Simulation summary

r2SCAN on HSE06 geometries run on α-Al2O3 (R-3c), interstitial Co, charge 0, spin 1/2, about C1 symmetry, nucleus: O with 4 Al at 1.89 to 2.00 Å and 1 Co at 2.24 Å, 2.24 Å from the atom with the most spin (remark: this charge is never the stable one) finished: quadrupole coupling eQVzz/h of ¹⁷O = 1.97 MHz, net spin on the atom (in its Voronoi cell) = 0.025 electrons
r2SCAN on HSE06 geometries run on monoclinic ZrO₂ (P2₁/c, #14), C_O-La_Zr associate, charge 0, spin 1/2, on the O site with 4 Zr at a mean 2.21 Å, about C1 symmetry, nucleus: O with 4 Zr at 2.13 to 2.39 Å, 2.63 Å from the atom with the most spin finished: quadrupole coupling eQVzz/h of ¹⁷O = -1.31 MHz, net spin on the atom (in its Voronoi cell) = 0.025 electrons
r2SCAN on HSE06 geometries run on monoclinic HfO₂, C_O-Nb_Hf associate, charge 0, spin 1/2, on the O site with 4 Hf at a mean 2.20 Å, about C1 symmetry, nucleus: O with 3 Hf at 2.04 to 2.15 Å, 2.9 Å from the atom with the most spin (remark: this charge is never the stable one) finished: quadrupole coupling eQVzz/h of ¹⁷O = -0.55 MHz, net spin on the atom (in its Voronoi cell) = 0.028 electrons
HSE run on hafnon (HfSiO₄), F_O-Ti_Hf associate, charge 0, spin 1/2, about Cs symmetry, nucleus: O with 1 Si at 1.63 Å, 1 Ti at 2.11 Å and 1 Hf at 2.25 Å, 2.11 Å from the atom with the most spin, mean of 2 alike (remark: the sign means little, as η is near 1) finished: quadrupole coupling eQVzz/h of ¹⁷O = -3.14 MHz, field-gradient asymmetry η = 0.91
r2SCAN on HSE06 geometries run on MgO (Fm-3m), Tc on Mg's site, charge +2, spin 3/2, about Oh symmetry, nucleus: O with 1 Tc at 2.02 Å and 5 Mg at 2.15 to 2.24 Å, 2.02 Å from the atom with the most spin, mean of 6 alike finished: quadrupole coupling eQVzz/h of ¹⁷O = -2.90 MHz, net spin on the atom (in its Voronoi cell) = 0.105 electrons
HSE run on alpha-quartz SiO2 (P3221), Ge on Si's site next to interstitial Cu, charge +2, spin 1/2, about C1 symmetry, nucleus: O with 2 Si at 1.65 to 1.67 Å and 1 Cu at 2.24 Å, 2.24 Å from the atom with the most spin (remark: the sign means little, as η is near 1) finished: quadrupole coupling eQVzz/h of ¹⁷O = -4.61 MHz, field-gradient asymmetry η = 0.96
HSE run on anatase TiO₂, Y_Ti-Hᵢ associate, charge +1, spin 1/2, about Cs symmetry, nucleus: O with 3 Ti at 1.92 to 1.99 Å, 2.69 Å from the atom with the most spin, mean of 2 alike (remark: a lower, rearranged state exists; the sign means little, as η is near 1) finished: quadrupole coupling eQVzz/h of ¹⁷O = 1.20 MHz, field-gradient asymmetry η = 0.98
PBEsol on HSE06 geometries run on zircon-type ZrSiO₄, Al_Si-F_O associate, charge -1, spin 1/2, about Cs symmetry, nucleus: O with 1 Si at 1.61 Å and 2 Zr at 2.19 to 2.21 Å, 2.21 Å from the atom with the most spin, mean of 2 alike (remark: the sign means little, as η is near 1) finished: quadrupole coupling eQVzz/h of ¹⁷O = -2.40 MHz